Calculated properties

formula	space group	theory	result
cubic MgPtBi	F-43m	DFT (r2SCAN)	Mg–Pt nearest-neighbor distance 2.80 Å; Pt–Bi nearest-neighbor distance 2.80 Å
rhombohedral BaPt2Al	R-3m	DFT (r2SCAN)	Pt–Al nearest-neighbor distance 2.57 Å; Ba–Pt nearest-neighbor distance 3.40 Å
orthorhombic Rb2NaGaSb2	Ibam	r2SCAN+rVV10	Ga–Sb nearest-neighbor distance 2.75 Å; Na–Sb nearest-neighbor distance 3.14 Å; Rb–Sb nearest-neighbor distance 3.59 Å
monoclinic Ag2Cr3NbS8	P2/m	DFT (r2SCAN)	Cr–S nearest-neighbor distance 2.38 Å; Nb–S nearest-neighbor distance 2.47 Å; Ag–S nearest-neighbor distance 2.51 Å
orthorhombic FrLa2CuS4	Cmcm	r2SCAN+rVV10	Cu–S nearest-neighbor distance 2.34 Å; La–S nearest-neighbor distance 2.80 Å; Fr–S nearest-neighbor distance 3.49 Å
Ti2FeAl	P4/mmm	DFT (r2SCAN)	Ti–Fe nearest-neighbor distance 2.60 Å; Ti–Al nearest-neighbor distance 2.77 Å
rhombohedral Sc2Au17	R-3m	DFT (r2SCAN)	closest Au–Au contact distance 2.70 Å; Sc–Au nearest-neighbor distance 3.10 Å
K2MgI2Br2	C2/m	r2SCAN+rVV10	Mg–Br nearest-neighbor distance 2.56 Å; Mg–I nearest-neighbor distance 3.02 Å; K–Br nearest-neighbor distance 3.17 Å
triclinic C26H38N6S2	P-1	r2SCAN+rVV10	H–N nearest-neighbor distance 1.02 Å; C–H nearest-neighbor distance 1.08 Å; C–N nearest-neighbor distance 1.34 Å; closest C–C contact distance 1.39 Å; C–S nearest-neighbor distance 1.70 Å
HfZr2Pd4Sb4	I-42m	DFT (r2SCAN)	Hf–Pd nearest-neighbor distance 2.67 Å; Pd–Sb nearest-neighbor distance 2.71 Å; Zr–Pd nearest-neighbor distance 2.71 Å
monoclinic BaAuScSe3	P2_1/m	r2SCAN+rVV10	Au–Se nearest-neighbor distance 2.60 Å; Sc–Se nearest-neighbor distance 2.70 Å; Ba–Se nearest-neighbor distance 3.22 Å
Hf2Mn	P-3m1	DFT (r2SCAN)	Hf–Mn nearest-neighbor distance 2.84 Å
orthorhombic CaZnIn2	Cmcm	DFT (r2SCAN)	Zn–In nearest-neighbor distance 2.82 Å; Ca–Zn nearest-neighbor distance 3.18 Å
orthorhombic La2BiAsO6	Cmc2_1	DFT (r2SCAN)	As–O nearest-neighbor distance 1.79 Å; Bi–O nearest-neighbor distance 2.12 Å; La–O nearest-neighbor distance 2.39 Å
triclinic TlPuGeS4	P-1	r2SCAN+rVV10	Ge–S nearest-neighbor distance 2.18 Å; Pu–S nearest-neighbor distance 2.82 Å; Tl–S nearest-neighbor distance 3.14 Å
orthorhombic LiCo5Al6	Cmmm	DFT (r2SCAN)	Co–Al nearest-neighbor distance 2.44 Å; Li–Al nearest-neighbor distance 2.49 Å
tetragonal Hf2ZrSi2	P4/mbm	DFT (r2SCAN)	closest Si–Si contact distance 2.44 Å; Hf–Si nearest-neighbor distance 2.73 Å; Zr–Si nearest-neighbor distance 2.80 Å
FeCo5Ir6	P2/m	DFT (r2SCAN)	Co–Ir nearest-neighbor distance 2.57 Å; Fe–Ir nearest-neighbor distance 2.59 Å
ErTaO4	P2/c	DFT (r2SCAN)	Ta–O nearest-neighbor distance 1.87 Å; Er–O nearest-neighbor distance 2.26 Å
monoclinic KTlPbSe2	C2/m	r2SCAN+rVV10	Pb–Se nearest-neighbor distance 2.79 Å; Tl–Se nearest-neighbor distance 2.88 Å; K–Se nearest-neighbor distance 3.28 Å
hexagonal Zr6VGa2	P-62m	DFT (r2SCAN)	Zr–V nearest-neighbor distance 2.70 Å; Zr–Ga nearest-neighbor distance 2.82 Å
monoclinic C10H15NO	P2_1	r2SCAN+rVV10	H–O nearest-neighbor distance 1.00 Å; C–H nearest-neighbor distance 1.08 Å; closest C–C contact distance 1.21 Å; C–N nearest-neighbor distance 1.47 Å
monoclinic BaSnS2	P2_1/m	r2SCAN+rVV10	Sn–S nearest-neighbor distance 2.65 Å; Ba–S nearest-neighbor distance 3.12 Å
Ba4PtAu2	C2/m	DFT (r2SCAN)	Ba–Pt nearest-neighbor distance 3.15 Å; Ba–Au nearest-neighbor distance 3.27 Å
tetragonal ZrPt5Al	P4/mmm	DFT (r2SCAN)	Pt–Al nearest-neighbor distance 2.52 Å; Zr–Pt nearest-neighbor distance 2.83 Å
ZrNb2Ga	Cmcm	DFT (r2SCAN)	closest Nb–Nb contact distance 2.75 Å; Nb–Ga nearest-neighbor distance 2.78 Å; Zr–Ga nearest-neighbor distance 2.82 Å
C30H30Fe2N6O11	C2	r2SCAN+rVV10	H–C nearest-neighbor distance 1.08 Å; C–O nearest-neighbor distance 1.23 Å; N–C nearest-neighbor distance 1.32 Å; Fe–O nearest-neighbor distance 1.78 Å
tetragonal Ni5InSi	P4/mmm	DFT (r2SCAN)	Ni–Si nearest-neighbor distance 2.26 Å; Ni–In nearest-neighbor distance 2.62 Å
orthorhombic La3Ti4O12	Pnma	r2SCAN+U	Ti–O nearest-neighbor distance 1.91 Å; La–O nearest-neighbor distance 2.41 Å
monoclinic Na2BiSbS4	P2/m	DFT (r2SCAN)	Sb–S nearest-neighbor distance 2.78 Å; Bi–S nearest-neighbor distance 2.83 Å; Na–S nearest-neighbor distance 2.89 Å
monoclinic lithium rubidium sulfate	P2_1/c	DFT (r2SCAN)	S–O nearest-neighbor distance 1.48 Å; Li–O nearest-neighbor distance 1.91 Å; Rb–O nearest-neighbor distance 2.88 Å
monoclinic PbCd2CoF8	P2/m	r2SCAN+U	Co–F nearest-neighbor distance 2.14 Å; Cd–F nearest-neighbor distance 2.28 Å; Pb–F nearest-neighbor distance 2.44 Å